First-principles data

Task: estimate the r2SCAN+rVV10 result for the (0001) rhombohedral GeAs2Te4 surface (R-3m, #166) (Te-terminated, with As beneath, from the bulk band edges).
Answer: ionization potential 4.6 eV

Q: What does r2SCAN meta-GGA give for the (105) tetragonal Ba2ZnO2F2 surface (I4/mmm, #139) (terminated by half a layer of O, with BaF beneath, from the bulk band edges)?
A: The ionization potential is 2.7 eV.

Task: estimate the HSE06 hybrid DFT result for the (010) surface of LiCaGaN2 (P21/c) (ending in CaGaN over LiN, from the bulk band edges).
Answer: ionization potential 4.3 eV

Task: estimate the HSE06 hybrid DFT result for the (010) orthorhombic MnGeO4 surface (Cmmm, #65) (O-terminated, with MnGeO2 beneath, from the bulk band edges).
Answer: ionization potential 8.9 eV